Calculated properties

Task: estimate the HSE06 on r2SCAN+rVV10 geometries result for a free-standing (100) slab of monoclinic (P21/c) ZrO2 with 6 cation layers (O → NH substitution, 2 per 28 Å² on each side) (remark: not checked against measurements; sensitive to the arrangement of H).
Answer: magnitude of the difference between its faces' vacuum levels 0.00 eV and change in ionisation energy from the bare film (from the bulk band edge, mean of both faces) -1.70 eV

Q: What does r2SCAN on r2SCAN+rVV10 geometries give for a free-standing (011) slab of monoclinic (P21/c) Hf0.5Zr0.5O2 with 8 cation layers (hafnium and zirconium occupying alternate planes, 3 H2O added to each face of the 38 Å² cell) (remark: not checked against measurements; sensitive to the arrangement of H)?
A: The magnitude of the difference between its faces' vacuum levels is 0.05 eV.

Task: estimate the LDA on r2SCAN+rVV10 geometries result for an isolated slab with 6 metal-atom layers built from bulk antipolar Pbca HfO2 in the (100) orientation (indexed with a = 10.0 Å, b = 5.2 Å, c = 5.0 Å, coverage of 3 H2O per 26 Å² on each surface) (remark: not checked against measurements; some molecules are loosely bound and turn easily; sensitive to the arrangement of H).
Answer: magnitude of the difference between its faces' vacuum levels 0.00 eV

Q: What does LDA on r2SCAN+rVV10 geometries give for a freestanding Ga2O3 membrane with (100) faces and 6 cation layers, taken from the β polymorph (C2/m) (indexing cell 12.2 × 3.0 × 5.8 Å, surface cell 2×1, H2O coverage per face: 2 per 35 Å²) (remark: not checked against measurements; sensitive to the arrangement of H)?
A: The magnitude of the difference between its faces' vacuum levels is 0.28 eV.

Q: What does LDA on r2SCAN+rVV10 geometries give for an unsupported (100) nanosheet of 6 cation layers taken from the θ polymorph of Al2O3 (C2/m) (indexing cell 11.8 × 2.9 × 5.6 Å, surface cell 2×1, HF coverage per face: 2 per 33 Å²) (remark: not checked against measurements; sensitive to the arrangement of H)?
A: The magnitude of the difference between its faces' vacuum levels is 0.00 eV.

Q: What does LDA on r2SCAN+rVV10 geometries give for a free-standing rutile (P42/mnm) TiO2(110) slab with 4 cation layers (double-sided adsorption, 2 NH3 per side per (2×1) cell of 38 Å²) (remark: not checked against measurements; sensitive to the arrangement of H)?
A: The magnitude of the difference between its faces' vacuum levels is 0.00 eV.

Task: estimate the r2SCAN+rVV10 result for a substrate-free film of 10 cation planes cut parallel to (110) from a halite-type MgO crystal (Fm-3m) (double-sided adsorption, 1 H2O per side per (2×2) cell of 50 Å²) (remark: not checked against measurements; sensitive to the arrangement of H).
Answer: magnitude of the difference between its faces' vacuum levels 0.01 eV and change in ionisation energy from the bare film (from the bulk band edge, mean of both faces) 0.02 eV